Calculated properties

Task: estimate the HSE06 on r²SCAN geometries result for an O atom (neighbours Ga at 1.80 Å (which has 4 O), Zn at 1.94 Å (4 O), Zn at 1.96 Å (4 O); 2.43 Å from the defect) at interstitial H (charge 0; as H on metal; nearest metals Zn at 1.8 Å, Ga at 2.3 Å, Zn at 2.4 Å, Ga at 2.5 Å and Ga at 3.3 Å) in non-crystalline InGaZnO₄ formed by cooling at 270 kelvin per picosecond (remark: a learned potential made the glass; the structure isn't a minimum in HSE06; this form is never the stable one in HSE06).
Answer: isotropic ¹⁷O hyperfine coupling -31.0 MHz, principal ¹⁷O hyperfine value (smallest in size) -16.7 MHz, principal ¹⁷O hyperfine value (middle in size) -16.9 MHz and principal ¹⁷O hyperfine value (largest in size) -59.3 MHz

Task: estimate the DFT (r2SCAN) result for an O atom (neighbours In at 2.14 Å (which has 5 O), In at 2.23 Å (6 O), In at 2.27 Å (6 O), In at 2.34 Å (4 O); 4.75 Å from the defect) at an O vacancy holding one H (charge 0; as H on metal; the missing O was bonded to 3 In and 1 Zn; nearest metals Zn at 2.1 Å, In at 2.1 Å, In at 2.2 Å, In at 2.4 Å and In at 3.4 Å) in amorphous indium zinc oxide with an atomic In:Zn ratio of 5:1 (remark: not checked against measurements; a learned potential made the glass; it may ionize in a larger cell; this form is never the stable one in HSE06).
Answer: isotropic ¹⁷O hyperfine coupling -55.4 MHz, principal ¹⁷O hyperfine value (smallest in size) -45.7 MHz, principal ¹⁷O hyperfine value (middle in size) -46.0 MHz and principal ¹⁷O hyperfine value (largest in size) -74.5 MHz

Task: estimate the LAK on r²SCAN geometries result for an O atom (neighbours Ga at 1.84 Å (which has 4 O), Zn at 1.92 Å (4 O), Zn at 1.94 Å (4 O); H at 2.15 Å; 2.15 Å from the defect) at interstitial H (charge 0; as H on metal; nearest metals Zn at 1.7 Å, Ga at 2.0 Å, Zn at 2.3 Å, Ga at 2.5 Å and Ga at 3.4 Å) in amorphous phase of In-Ga-Zn-O with 1:1:2 cation stoichiometry (remark: a learned potential made the glass; the structure isn't a minimum in HSE06; this form is never the stable one in HSE06).
Answer: isotropic ¹⁷O hyperfine coupling -66.0 MHz, principal ¹⁷O hyperfine value (smallest in size) -30.0 MHz, principal ¹⁷O hyperfine value (middle in size) -31.0 MHz and principal ¹⁷O hyperfine value (largest in size) -139 MHz

Q: What does LAK on r²SCAN geometries give for an O atom (neighbours Ga at 1.90 Å (which has 5 O), Ga at 1.91 Å (5 O), Ga at 1.92 Å (4 O), Ga at 2.35 Å (6 O); 2.89 Å from the defect) at an O vacancy (charge +1; the missing O was bonded to 3 Ga; nearest metals Ga at 1.7 Å, Ga at 1.9 Å, Ga at 2.0 Å, Ga at 3.1 Å and Ga at 3.4 Å) in amorphous Ga2O3 (remark: not checked against measurements; a learned potential made the glass; this form is never the stable one in HSE06)?
A: The isotropic ¹⁷O hyperfine coupling is -44.1 MHz, the principal ¹⁷O hyperfine value (smallest in size) is -34.2 MHz, the principal ¹⁷O hyperfine value (middle in size) is -34.3 MHz and the principal ¹⁷O hyperfine value (largest in size) is -63.7 MHz.

Task: estimate the LAK on r²SCAN geometries result for an O atom (neighbours In at 2.09 Å (which has 5 O), In at 2.12 Å (5 O), In at 2.14 Å (6 O); 2.78 Å from the defect) at an O vacancy holding two H (charge +1; as H2; the missing O was bonded to 3 Ga; nearest metals Ga at 1.8 Å, Ga at 2.2 Å, Ga at 2.3 Å, Ga at 3.3 Å and In at 3.4 Å) in amorphous indium gallium oxide with an atomic In:Ga ratio of 1:1 (remark: not checked against measurements; a learned potential made the glass; it may ionize in a larger cell; this form is never the stable one in HSE06).
Answer: isotropic ¹⁷O hyperfine coupling -54.1 MHz, principal ¹⁷O hyperfine value (smallest in size) -48.5 MHz, principal ¹⁷O hyperfine value (middle in size) -48.8 MHz and principal ¹⁷O hyperfine value (largest in size) -64.9 MHz

Task: estimate the DFT (r2SCAN) result for an O atom (neighbours Zn at 2.04 Å (which has 5 O), Zn at 2.08 Å (5 O), In at 2.13 Å (4 O), In at 2.18 Å (6 O); 2.88 Å from the defect) at an O vacancy (charge +1; the missing O was bonded to 3 In; nearest metals In at 2.1 Å, In at 2.3 Å, In at 3.0 Å, Zn at 3.4 Å and Zn at 3.4 Å) in amorphous phase of In-Ga-Zn-O with 3:1:2 cation stoichiometry (remark: not checked against measurements; a learned potential made the glass; it may ionize in a larger cell; this form is never the stable one in HSE06).
Answer: isotropic ¹⁷O hyperfine coupling -43.2 MHz, principal ¹⁷O hyperfine value (smallest in size) -35.2 MHz, principal ¹⁷O hyperfine value (middle in size) -35.3 MHz and principal ¹⁷O hyperfine value (largest in size) -59.1 MHz

Task: estimate the LAK on r²SCAN geometries result for an O atom (neighbours Ga at 1.83 Å (which has 3 O), Zn at 2.00 Å (4 O), Zn at 2.07 Å (4 O), Ga at 2.13 Å (5 O); 2.98 Å from the defect) at an O vacancy (charge +1; the missing O was bonded to 2 Ga and 1 Zn; nearest metals Ga at 1.7 Å, Ga at 1.7 Å, Zn at 2.2 Å, Zn at 2.7 Å and Zn at 3.6 Å) in amorphous gallium zinc oxide with an atomic Ga:Zn ratio of 1:2 (remark: not checked against measurements; a learned potential made the glass; this form is never the stable one in HSE06).
Answer: isotropic ¹⁷O hyperfine coupling -32.7 MHz, principal ¹⁷O hyperfine value (smallest in size) -18.6 MHz, principal ¹⁷O hyperfine value (middle in size) -19.2 MHz and principal ¹⁷O hyperfine value (largest in size) -60.3 MHz

Q: What does DFT (r2SCAN) give for an O atom (neighbours Ga at 1.86 Å (which has 4 O), Zn at 2.03 Å (4 O), Zn at 2.06 Å (4 O), Zn at 2.12 Å (4 O); 2.32 Å from the defect) at interstitial H (charge 0; as H on metal; nearest metals Zn at 1.8 Å, Zn at 1.8 Å, Zn at 2.1 Å, Zn at 2.4 Å and Ga at 3.0 Å) in amorphous phase of In-Ga-Zn-O with 1:3:6 cation stoichiometry (remark: a learned potential made the glass; the structure isn't a minimum in HSE06; this form is never the stable one in HSE06)?
A: The isotropic ¹⁷O hyperfine coupling is -33.9 MHz, the principal ¹⁷O hyperfine value (smallest in size) is -18.1 MHz, the principal ¹⁷O hyperfine value (middle in size) is -18.3 MHz and the principal ¹⁷O hyperfine value (largest in size) is -65.3 MHz.

Q: What does HSE06 on r²SCAN geometries give for an O atom (neighbours Ga at 1.85 Å (which has 4 O), Ga at 1.86 Å (4 O), Ga at 1.88 Å (4 O); H at 2.22 Å; 2.22 Å from the defect) at interstitial H (charge 0; as H on metal; nearest metals Zn at 1.8 Å, Ga at 2.6 Å, Ga at 2.7 Å, Ga at 2.8 Å and Ga at 2.9 Å) in amorphous gallium zinc oxide with an atomic Ga:Zn ratio of 1:1 (remark: a learned potential made the glass; this form is never the stable one in HSE06)?
A: The isotropic ¹⁷O hyperfine coupling is -28.5 MHz, the principal ¹⁷O hyperfine value (smallest in size) is -17.6 MHz, the principal ¹⁷O hyperfine value (middle in size) is -17.6 MHz and the principal ¹⁷O hyperfine value (largest in size) is -50.4 MHz.

Task: estimate the LAK on r²SCAN geometries result for an O atom (neighbours Ga at 1.85 Å (which has 4 O), Ga at 1.86 Å (4 O), Zn at 1.99 Å (4 O); 2.59 Å from the defect) at an O vacancy (charge +1; the missing O was bonded to 2 In and 2 Zn; nearest metals Zn at 1.9 Å, Zn at 2.0 Å, In at 2.4 Å, In at 2.5 Å and Ga at 3.3 Å) in amorphous phase of In-Ga-Zn-O with 2:1:1 cation stoichiometry (remark: not checked against measurements; a learned potential made the glass; it may ionize in a larger cell; this form is never the stable one in HSE06).
Answer: isotropic ¹⁷O hyperfine coupling -31.0 MHz, principal ¹⁷O hyperfine value (smallest in size) -26.0 MHz, principal ¹⁷O hyperfine value (middle in size) -26.2 MHz and principal ¹⁷O hyperfine value (largest in size) -40.7 MHz

Task: estimate the DFT (r2SCAN) result for an O atom (neighbours Ga at 1.86 Å (which has 3 O), Ga at 1.88 Å (4 O), Ga at 1.89 Å (4 O); 5.42 Å from the defect) at an O vacancy holding one H (charge 0; as H on metal; the missing O was bonded to 2 Ga and 1 Zn; nearest metals Ga at 1.9 Å, Ga at 2.0 Å, Zn at 2.1 Å, Ga at 2.6 Å and Zn at 3.1 Å) in amorphous gallium zinc oxide with an atomic Ga:Zn ratio of 2:1 (remark: not checked against measurements; a learned potential made the glass; this form is never the stable one in HSE06).
Answer: isotropic ¹⁷O hyperfine coupling -64.1 MHz, principal ¹⁷O hyperfine value (smallest in size) -55.1 MHz, principal ¹⁷O hyperfine value (middle in size) -55.4 MHz and principal ¹⁷O hyperfine value (largest in size) -81.7 MHz

Q: What does LAK on r²SCAN geometries give for an O atom (neighbours Zn at 1.90 Å (which has 4 O), In at 2.05 Å (5 O), In at 2.14 Å (6 O); 2.43 Å from the defect) at an O vacancy holding two H (charge +1; as two H on metals; the missing O was bonded to 2 In and 1 Ga; nearest metals Ga at 1.7 Å, In at 2.1 Å, Zn at 3.1 Å, In at 3.3 Å and Zn at 3.3 Å) in amorphous phase of In-Ga-Zn-O with 5:1:6 cation stoichiometry (remark: a learned potential made the glass; the structure isn't a minimum in HSE06; this form is never the stable one in HSE06)?
A: The isotropic ¹⁷O hyperfine coupling is -45.9 MHz, the principal ¹⁷O hyperfine value (smallest in size) is -21.8 MHz, the principal ¹⁷O hyperfine value (middle in size) is -22.1 MHz and the principal ¹⁷O hyperfine value (largest in size) is -93.7 MHz.

Q: What does LAK on r²SCAN geometries give for an O atom (neighbours Zn at 1.96 Å (which has 3 O), In at 2.10 Å (6 O), Zn at 2.10 Å (5 O), In at 2.21 Å (5 O); 3.01 Å from the defect) at an O vacancy (charge +1; the missing O was bonded to 2 In and 2 Zn; nearest metals Zn at 1.7 Å, In at 2.1 Å, In at 2.2 Å, Zn at 2.9 Å and Zn at 3.4 Å) in amorphous phase of In-Ga-Zn-O with 5:1:3 cation stoichiometry (remark: not checked against measurements; a learned potential made the glass; the structure isn't a minimum in HSE06; it may ionize in a larger cell; this form is never the stable one in HSE06)?
A: The isotropic ¹⁷O hyperfine coupling is -42.0 MHz, the principal ¹⁷O hyperfine value (smallest in size) is -34.5 MHz, the principal ¹⁷O hyperfine value (middle in size) is -34.7 MHz and the principal ¹⁷O hyperfine value (largest in size) is -56.8 MHz.

Task: estimate the LAK on r²SCAN geometries result for an O atom (neighbours Ga at 1.85 Å (which has 3 O), Ga at 1.85 Å (4 O), Ga at 1.92 Å (5 O); 2.95 Å from the defect) at an O vacancy (charge +1; the missing O was bonded to 1 In and 2 Ga; nearest metals Ga at 1.7 Å, Ga at 2.2 Å, In at 2.5 Å, Ga at 3.1 Å and Ga at 3.4 Å) in amorphous phase of In-Ga-Zn-O with 1:4:1 cation stoichiometry (remark: not checked against measurements; a learned potential made the glass; this form is never the stable one in HSE06).
Answer: isotropic ¹⁷O hyperfine coupling -71.3 MHz, principal ¹⁷O hyperfine value (smallest in size) -59.5 MHz, principal ¹⁷O hyperfine value (middle in size) -59.7 MHz and principal ¹⁷O hyperfine value (largest in size) -94.5 MHz

Task: estimate the LAK on r²SCAN geometries result for an O atom (neighbours In at 2.13 Å (which has 5 O), In at 2.14 Å (6 O), In at 2.18 Å (4 O), Zn at 2.23 Å (4 O); 2.82 Å from the defect) at an O vacancy (charge +1; the missing O was bonded to 3 In and 1 Zn; nearest metals In at 2.1 Å, In at 2.5 Å, Zn at 2.6 Å, In at 2.9 Å and Zn at 3.4 Å) in amorphous indium zinc oxide with an atomic In:Zn ratio of 1:1 (remark: not checked against measurements; a learned potential made the glass; it may ionize in a larger cell; this form is never the stable one in HSE06).
Answer: isotropic ¹⁷O hyperfine coupling -68.2 MHz, principal ¹⁷O hyperfine value (smallest in size) -57.6 MHz, principal ¹⁷O hyperfine value (middle in size) -57.9 MHz and principal ¹⁷O hyperfine value (largest in size) -89.1 MHz

Task: estimate the LAK on r²SCAN geometries result for an O atom (neighbours Ga at 1.83 Å (which has 3 O), Ga at 1.90 Å (4 O), In at 2.48 Å (6 O); 3.06 Å from the defect) at an O vacancy holding one H (charge 0; as H on metal; the missing O was bonded to 1 In and 2 Ga; nearest metals Ga at 1.8 Å, Ga at 1.9 Å, In at 2.2 Å, Ga at 3.5 Å and Ga at 3.8 Å) in amorphous phase of In-Ga-Zn-O with 2:3:1 cation stoichiometry (remark: not checked against measurements; a learned potential made the glass; this form is never the stable one in HSE06).
Answer: isotropic ¹⁷O hyperfine coupling -38.9 MHz, principal ¹⁷O hyperfine value (smallest in size) -23.9 MHz, principal ¹⁷O hyperfine value (middle in size) -24.3 MHz and principal ¹⁷O hyperfine value (largest in size) -68.4 MHz

Q: What does LAK on r²SCAN geometries give for an O atom (neighbours Ga at 1.86 Å (which has 4 O), Ga at 1.92 Å (4 O), Zn at 2.15 Å (4 O), In at 2.39 Å (5 O); 3.26 Å from the defect) at an O vacancy (charge +1; the missing O was bonded to 1 In, 1 Ga and 1 Zn; nearest metals Ga at 1.9 Å, Zn at 2.0 Å, In at 2.6 Å, In at 3.1 Å and Ga at 3.4 Å) in amorphous phase of In-Ga-Zn-O with 1:2:1 cation stoichiometry (remark: not checked against measurements; a learned potential made the glass; this form is never the stable one in HSE06)?
A: The isotropic ¹⁷O hyperfine coupling is -67.0 MHz, the principal ¹⁷O hyperfine value (smallest in size) is -58.0 MHz, the principal ¹⁷O hyperfine value (middle in size) is -58.3 MHz and the principal ¹⁷O hyperfine value (largest in size) is -84.7 MHz.

Q: What does HSE06 on r²SCAN geometries give for an O atom (neighbours Zn at 2.01 Å (which has 4 O), In at 2.17 Å (6 O), In at 2.18 Å (5 O), In at 2.32 Å (6 O); 2.54 Å from the defect) at interstitial H (charge 0; as H on metal; nearest metals Zn at 1.7 Å, In at 2.3 Å, Zn at 2.4 Å, Zn at 2.6 Å and In at 3.2 Å) in amorphous indium zinc oxide with an atomic In:Zn ratio of 2:1 (remark: a learned potential made the glass; the structure isn't a minimum in HSE06; this form is never the stable one in HSE06)?
A: The isotropic ¹⁷O hyperfine coupling is -23.9 MHz, the principal ¹⁷O hyperfine value (smallest in size) is -0.7 MHz, the principal ¹⁷O hyperfine value (middle in size) is -0.9 MHz and the principal ¹⁷O hyperfine value (largest in size) is -70.2 MHz.

Q: What does LAK on r²SCAN geometries give for an O atom (neighbours Ga at 1.81 Å (which has 4 O), Zn at 1.93 Å (3 O), Zn at 2.00 Å (5 O); 2.7 Å from the defect) at interstitial H (charge 0; as H on metal; nearest metals Zn at 1.6 Å, Zn at 1.7 Å, Zn at 2.6 Å, Zn at 2.7 Å and Ga at 3.3 Å) in amorphous gallium zinc oxide with an atomic Ga:Zn ratio of 1:5 (remark: a learned potential made the glass; the structure isn't a minimum in HSE06; this form is never the stable one in HSE06)?
A: The isotropic ¹⁷O hyperfine coupling is -18.5 MHz, the principal ¹⁷O hyperfine value (smallest in size) is -3.5 MHz, the principal ¹⁷O hyperfine value (middle in size) is -3.8 MHz and the principal ¹⁷O hyperfine value (largest in size) is -48.3 MHz.

Task: estimate the DFT (r2SCAN) result for an O atom (neighbours Ga at 1.88 Å (which has 4 O), Ga at 2.00 Å (4 O), Ga at 2.01 Å (4 O); 1.76 Å from the defect) at an O vacancy holding one H (charge 0; as H on metal; the missing O was bonded to 3 Ga; nearest metals Ga at 1.7 Å, Ga at 1.9 Å, Ga at 2.2 Å, In at 3.1 Å and Ga at 3.4 Å) in amorphous indium gallium oxide with an atomic In:Ga ratio of 1:5 (remark: not checked against measurements; a learned potential made the glass; this form is never the stable one in HSE06).
Answer: isotropic ¹⁷O hyperfine coupling -105 MHz, principal ¹⁷O hyperfine value (smallest in size) -92.0 MHz, principal ¹⁷O hyperfine value (middle in size) -92.0 MHz and principal ¹⁷O hyperfine value (largest in size) -131 MHz

Task: estimate the DFT (r2SCAN) result for an O atom (neighbours Ga at 1.81 Å (which has 4 O), Ga at 1.82 Å (3 O), Zn at 1.99 Å (5 O); 2.82 Å from the defect) at an O vacancy (charge +1; the missing O was bonded to 2 Ga and 1 Zn; nearest metals Ga at 1.8 Å, Ga at 1.9 Å, Zn at 2.7 Å, Ga at 3.5 Å and Zn at 3.6 Å) in amorphous phase of In-Ga-Zn-O with 1:3:2 cation stoichiometry (remark: not checked against measurements; a learned potential made the glass; this form is never the stable one in HSE06).
Answer: isotropic ¹⁷O hyperfine coupling -30.8 MHz, principal ¹⁷O hyperfine value (smallest in size) -17.9 MHz, principal ¹⁷O hyperfine value (middle in size) -18.0 MHz and principal ¹⁷O hyperfine value (largest in size) -56.4 MHz